Computed values

With DFT-HSE06, we obtain for the (11-20) facet of GaCrTaC (space group P-3m1) (t_film = 7.5 Å) a magnetic moment of 0.77 μ_B/atom.

Calculations on W substituting for Pu in PuPt2 (space group Fd-3m) (1 in 8) with DFT (LDA) yield a DOS near EF (about ±0.4 eV) of 2.131 states/eV per atom, a spin polarisation in the vicinity of the Fermi level of 72.24 %, a total magnetic moment per cell of 35.31 Bohr magnetons and a maximum site-projected spin moment of 4.878 Bohr magnetons.

With PET-OMat-S (machine-learned potential), we obtain for TaNbW2Mo4 (space group P2/m) a polycrystalline transverse sound velocity of 2.742 km/s and a Debye temperature from elastic wave velocities of 359.9 K.

With LDA (VWN), we obtain for the (10-10) facet of CuAg3 (space group P6_3/mmc) (t_film = 9.7 Å) (remark: doubtful: it includes the strain energy of another functional's geometry) a γ_surf of 1.26 J m⁻².

With DFT-HSE06, we obtain for the (11-20) facet of TlRbS (space group P3m1) (t_film = 10.7 Å) a γ_surf of 0.20 J m⁻².

Calculations on Rh4WMo (space group P-1) with BEEF-vdW (remark: doubtful: it includes the strain energy of another functional's geometry) yield an E_form of -0.22 eV atom⁻¹.

With HISS, we obtain for ZnRuZr2 (space group P4/mmm) (remark: doubtful) a Fermi-surface average of vF of 4.922 10⁵ m/s.

With DFT-HSE06, we obtain for Bi substituting for Ge in GeCr2VSe6 (space group R3) (1 in 4) (remark: doubtful: it includes the strain energy of another functional's geometry) a substitutional energy of 0.03 eV.

Calculations on a Hf-for-Y substitution (next to 1 Cl) in Y2I2Cl (space group C2/m) (sublattice concentration 1/12) with r²SCAN+D3(BJ)-ATM yield a total magnetic moment per cell of 1 Bohr magnetons and a maximum site-projected spin moment of 0.488 Bohr magnetons.

With optPBE-vdW, we obtain for rock-salt VN (space group Fm-3m) a theoretical E_gap of 0.00 eV. In experiments on VN (Fm-3m), the band gap is 0 eV (NaCl type, a metal, no gap).

With r²SCAN+D3(BJ), we obtain for the (10-11) surface of A-type Y2O3 (space group P-3m1) (5.5 Å film) a γ_surf of 1.91 J m⁻². As measured, Y2O3 (cubic, Ia-3) has a mean surface energy of 1.66 J/m² (surface enthalpy).

Calculations on the (010) facet of Fe5Mn2 (space group P-1) (t_film = 10.6 Å) with DFT-PBEsol yield a theoretical E_gap of 0.00 eV.

With TASK, we obtain for YNbIr2Sb2 (space group Pmn21) an electron effective mass m* of 0.67 m_0.

Calculations on the (001) facet of IrGe4 (space group Ccce) (t_film = 8.5 Å) with DFT-PBEsol yield a DOS near EF (about ±0.2 eV) of 0.507 states/eV per atom.

With DFT-HSE06, we obtain for AlZn2PdY4 (space group R-3m) (remark: doubtful: it includes the strain energy of another functional's geometry) an E_form of -0.58 eV atom⁻¹.

With DFT-r2SCAN, we obtain for the (101) facet of In4AuNi (space group P4/mmm) (t_film = 7.3 Å) a nearest-neighbor distance averaged over all atoms of 2.684 angstrom, a vertical distance between the film's topmost and bottommost nuclei of 5.614 angstrom and a shortest interatomic distance d_min of 2.628 angstrom.